{"compound": "isolated (11-20)-oriented La2O3 film with 8 cation layers, taken from the hexagonal P-3m1 structure", "system": "planes indexed using lattice constants 3.9, 3.9, 6.1 Å, after adsorption of 4 H2O on each face of the 41 Å² cell", "method": "r2SCAN+rVV10", "remark": "not checked against measurements; some molecules are loosely bound and turn easily; sensitive to the arrangement of H", "separation of cation layers 7 and 8 (layer 1 at the face with the higher vacuum level) [angstrom]": 2.038}
{"compound": "a free-standing (011) film of 8 cation layers cut from polar orthorhombic (Pca21) Hf0.5Zr0.5O2", "system": "polar axis c, Hf and Zr in alternate planes, at +1.5% biaxial strain, bare", "method": "r2SCAN+rVV10", "remark": "not checked against measurements; it may have no barrier to the lower form; only metastable", "interplanar spacing of cation planes 7 and 8, indexed from the surface the polarization points toward [angstrom]": 1.450}